Calculated properties

Compound	Space group	System	Theory	Result
rock-salt tantalum(III) nitride	-	Ta 4f core-level photoemission, reference: tantalum, in space group 229	r²SCAN	binding energy relative to the Fermi level 23.94 eV; XPS chemical shift 2.34 eV; initial-state BE shift 2.55 eV; screening contribution to the core-level shift -0.21 eV
Au2 Y1	I4/mmm	Y 3d5/2 core-level photoemission	HSE	binding energy relative to the Fermi level 155.38 eV
hafnium tin carbide MAX phase	-	C 1s core-level photoemission, reference: graphite, in space group 194	r²SCAN	binding energy relative to the Fermi level 282.48 eV; XPS chemical shift -1.92 eV; initial-state BE shift -0.77 eV; screening contribution to the core-level shift -1.15 eV
C1 Rh3 Sc1	Pm3̄m	Sc 2p core-level photoemission, reference: scandium, in space group 194	r²SCAN	binding energy relative to the Fermi level 399.72 eV; XPS chemical shift 1.42 eV; initial-state BE shift 0.67 eV; screening contribution to the core-level shift 0.75 eV
In2 Sc1 Zn1	P4/mmm	In 3d core-level photoemission, reference: indium, in space group 139	r²SCAN	binding energy relative to the Fermi level 443.75 eV; XPS chemical shift -0.15 eV; initial-state BE shift -0.12 eV; screening contribution to the core-level shift -0.03 eV
Pt1 Sb1 Sr1	P6̄m2	Pt 4f core-level photoemission, reference: platinum, in space group 225	r²SCAN	binding energy relative to the Fermi level 71.21 eV; XPS chemical shift 0.14 eV; initial-state BE shift -0.62 eV; screening contribution to the core-level shift 0.76 eV
MoPt2-type VNi₂	-	Ni 2p core-level photoemission, reference: NiAl, in space group 221	r²SCAN	binding energy relative to the Fermi level 852.57 eV; XPS chemical shift -0.23 eV; initial-state BE shift 0.06 eV; screening contribution to the core-level shift -0.29 eV
antiperovskite Ba3SnO	Pm-3m	O 1s core level, reference: IrO2, in space group 136	r²SCAN	binding energy relative to the Fermi level 529.56 eV; XPS chemical shift -0.44 eV; initial-state BE shift -1.15 eV; screening contribution to the core-level shift 0.70 eV
Mo1 N2 Ti1	P4/mmm	Mo 3d core-level photoemission, reference: molybdenum, in space group 229	r²SCAN	binding energy relative to the Fermi level 228.56 eV; XPS chemical shift 0.66 eV; initial-state BE shift 0.96 eV; screening contribution to the core-level shift -0.30 eV
α-elemental magnesium	-	Mg 2p3/2 core-level photoemission	HSE	binding energy relative to the Fermi level 49.65 eV
1T-platinum(IV) selenide	P3̄m1	Pt 4f7/2 core-level photoemission	HSE	binding energy relative to the Fermi level 72.07 eV
Au1 Si1 Y1	P6₃/mmc	Y 3d core-level photoemission, reference: yttrium, in space group 194	r²SCAN	binding energy relative to the Fermi level 156.51 eV; XPS chemical shift 0.71 eV; initial-state BE shift 0.43 eV; screening contribution to the core-level shift 0.28 eV
B1 yttrium(III) phosphide	-	P 2p core-level photoemission, reference: CoP, in space group 62	r²SCAN	binding energy relative to the Fermi level 126.82 eV; XPS chemical shift -2.68 eV; initial-state BE shift -2.91 eV; screening contribution to the core-level shift 0.23 eV
Ir3 Si4	Pnma	Ir 4f core-level photoemission, reference: iridium, in space group 225	r²SCAN	binding energy relative to the Fermi level 60.91 eV; XPS chemical shift 0.11 eV; initial-state BE shift -0.40 eV; screening contribution to the core-level shift 0.51 eV
K2 Ni2 Se5	C2/c	K 2p core-level photoemission, reference: potassium, in space group 229	r²SCAN	binding energy relative to the Fermi level 292.14 eV; XPS chemical shift -2.46 eV; initial-state BE shift -2.82 eV; screening contribution to the core-level shift 0.36 eV
VSb₂ (vanadium diantimonide)	I4/mcm	V 2p core-level photoemission, reference: vanadium, in space group 229	r²SCAN	binding energy relative to the Fermi level 512.96 eV; XPS chemical shift 0.86 eV; initial-state BE shift 0.44 eV; screening contribution to the core-level shift 0.41 eV
Ba1 Ni2 P4	I4/mmm	Ba 3d core-level photoemission, reference: barium, in space group 229	r²SCAN	binding energy relative to the Fermi level 779.69 eV; XPS chemical shift -0.81 eV; initial-state BE shift -1.58 eV; screening contribution to the core-level shift 0.77 eV
Ca1 La1 Pd1	I4mm	Pd 3d core-level photoemission, reference: palladium, in space group 225	r²SCAN	binding energy relative to the Fermi level 336.51 eV; XPS chemical shift 1.43 eV; initial-state BE shift 0.78 eV; screening contribution to the core-level shift 0.64 eV
Cu2 P1 Ti1	I4₁/amd	Cu 2p core-level photoemission, reference: copper, in space group 225	r²SCAN	binding energy relative to the Fermi level 933.20 eV; XPS chemical shift 0.50 eV; initial-state BE shift 0.51 eV; screening contribution to the core-level shift -0.01 eV
AlB2-type yttrium disilicide	-	Y 3d core-level photoemission, reference: yttrium, in space group 194	r²SCAN	binding energy relative to the Fermi level 156.20 eV; XPS chemical shift 0.40 eV; initial-state BE shift 0.20 eV; screening contribution to the core-level shift 0.19 eV
Al4 Ni3	Ia3̄d	Ni 2p core-level photoemission, reference: NiAl, in space group 221	r²SCAN	binding energy relative to the Fermi level 853.12 eV; XPS chemical shift 0.32 eV; initial-state BE shift 0.30 eV; screening contribution to the core-level shift 0.02 eV
ordered TiGe₀.₅Si₁.₅	Pmmn	Ti 2p core-level photoemission, reference: titanium, in space group 194	r²SCAN	binding energy relative to the Fermi level 454.04 eV; XPS chemical shift 0.24 eV; initial-state BE shift 0.14 eV; screening contribution to the core-level shift 0.10 eV
Ti₃GaC₂ MAX phase	-	Ti 2p core-level photoemission, reference: titanium, in space group 194	r²SCAN	binding energy relative to the Fermi level 453.99 eV; XPS chemical shift 0.19 eV; initial-state BE shift -0.12 eV; screening contribution to the core-level shift 0.31 eV
C2 Ta1 Ti1	P4/mmm	Ti 2p core-level photoemission, reference: titanium, in space group 194	r²SCAN	binding energy relative to the Fermi level 454.57 eV; XPS chemical shift 0.77 eV; initial-state BE shift 0.63 eV; screening contribution to the core-level shift 0.14 eV
orthorhombic nickel monogermanide	-	Ni 2p core-level photoemission, reference: NiAl, in space group 221	r²SCAN	binding energy relative to the Fermi level 853.08 eV; XPS chemical shift 0.28 eV; initial-state BE shift 0.30 eV; screening contribution to the core-level shift -0.02 eV
Co1 Ru7	P6̄m2	Ru 3d core-level photoemission, reference: ruthenium, in space group 194	r²SCAN	binding energy relative to the Fermi level 279.99 eV; XPS chemical shift -0.01 eV; initial-state BE shift 0.01 eV; screening contribution to the core-level shift -0.02 eV
rock-salt niobium(III) nitride	-	Nb 3d core-level photoemission, reference: niobium, in space group 229	r²SCAN	binding energy relative to the Fermi level 204.28 eV; XPS chemical shift 1.98 eV; initial-state BE shift 2.31 eV; screening contribution to the core-level shift -0.33 eV
ZrS	P4/nmm	Zr 3d core level, reference: zirconium, in space group 194	r²SCAN	binding energy relative to the Fermi level 179.61 eV; XPS chemical shift 0.81 eV; initial-state BE shift 0.99 eV; screening contribution to the core-level shift -0.18 eV
Al1 Co2 Si2	P3̄m1	Al 2p3/2 core-level photoemission	HSE	binding energy relative to the Fermi level 72.28 eV
Pd2In3	P-3m1	Pd 3d core level, reference: palladium, in space group 225	r²SCAN	binding energy relative to the Fermi level 336.65 eV; XPS chemical shift 1.57 eV; initial-state BE shift 0.82 eV; screening contribution to the core-level shift 0.75 eV
Sn1 V3	Pm3̄n	V 2p core-level photoemission, reference: vanadium, in space group 229	r²SCAN	binding energy relative to the Fermi level 511.99 eV; XPS chemical shift -0.11 eV; initial-state BE shift 0.15 eV; screening contribution to the core-level shift -0.26 eV
θ-Ni2Si	P63/mmc	Ni 2p core level, reference: NiAl, in space group 221	r²SCAN	binding energy relative to the Fermi level 852.78 eV; XPS chemical shift -0.02 eV; initial-state BE shift 0.08 eV; screening contribution to the core-level shift -0.10 eV